Simulation summary

At the a collision-limit estimate on CCSD(T)//PBE0-D3(BJ) with Lindemann falloff level, the gas-phase reaction SiBr3CH3 → SiBr3 + CH3 (remark: not checked against measurements) shows a log10 of an upper bound on the rate constant in s⁻¹ (300 °C, in 100 Pa of N2) of -15.8.

At the RPBE//r²SCAN+rVV10 level, the reaction C2H2(g) → C2H2* (addition to dangling bonds; one C atom bonds to each site) at an atom of a step's edge and a top atom bonded to it (bare Si and bare C) on H-covered 4H-SiC(000$\bar{1}$) with bilayer steps, apart from the reacting sites (surface supercell of 2.62 nm²) (remark: not checked against measurements) shows an adsorption energy before reaction (negative if bound) of 0.11 eV and a reaction energy (from the separated reactants to the product) of -2.14 eV.

At the PBEsol + Landauer transport level, two CsCl-type NiAl(110) electrodes joined by 12.1 C atoms per nm² (stack given from the bottom upwards, close-packed rows aligned) (remark: the same calculation in r2SCAN missed its lab check on sharp joins of pure metals; an idealized interface) shows a specific resistance of 1.33 fΩ m², a mean electron reflection probability of 57.8 % and a Landauer conductance per area of 0.4354 ×10¹⁵ S/m².

At the r²SCAN ΔSCF on r²SCAN+rVV10 geometries level, an O atom (bonded to C, and to Ga of the surface; accepting an H bond from O) of intact adsorbed acetylacetone (enol) on bare (110) face of GaAs (adsorbate coverage of 0.74 per nm²) (remark: not checked against measurements; less sure, as electrons probably drifted into a level that the hole pulls down) shows a core-level O 1s binding-energy shift (relative to O bonded to C in gaseous Hacac) of 0.29 eV and a final-state (screening) part of the O 1s shift (relative to O bonded to C in gaseous Hacac) of -1.92 eV.

According to r²SCAN with HSE06 band edges, Si on Be's site in wurtzite BeO (P63mc) has a zero phonon line (hole capture at charge 0) of 6.44 eV, a relaxation energy (hole capture at charge 0) of 2.12 eV, a mean phonon energy (hole capture at charge 0) of 102 meV, a lower bound on the Huang Rhys factor (hole capture at charge 0) of 20.8, a classical barrier to nonradiative capture (hole capture at charge 0) of 2.20 eV and an emission width at 300 K (hole capture at charge 0) of 1.12 eV.

According to r²SCAN + defect scattering theory, $\mathrm{Zn_{Rh}}$ in Rh (Fm$\bar{3}$m) has a residual resistivity in the dilute limit of 3.05 μΩ cm per at.%.

According to HSE06 ΔSCF on r²SCAN geometries, an O atom (neighbours Ga at 1.91 Å (which has 4 O), Zn at 1.97 Å (4 O), Zn at 2.05 Å (5 O), In at 2.63 Å (6 O); 1.75 Å from the defect) at an O vacancy (charge +2; the missing O was bonded to 1 In, 1 Ga and 1 Zn; nearest metals Ga at 1.7 Å, Zn at 2.4 Å, In at 2.9 Å, Zn at 3.1 Å and In at 3.6 Å) in amorphous InGaZnO$_4$ generated with a cooling rate of 270 K/ps (remark: not checked against measurements; a learned potential made the glass; the structure isn't a minimum in HSE06; without the cell's charged background, about 0.2 eV higher per unit of positive charge) has a core-level O 1s binding-energy shift (relative to its element's mean in the defect-free film) of 0.51 eV.

At the HSE06-D3(BJ)//r²SCAN+rVV10 level, the reaction BH3(g) → BH2* + H* (dissociative adsorption) at facing atoms of two dimer rows (bare Si and bare Si) on clean silicon (001) surface with a 2×1 reconstruction (surface supercell of 2.36 nm²) (remark: not checked against measurements; the path was followed in a higher electronic state) shows a reaction energy (from the separated reactants to the product) of -2.34 eV.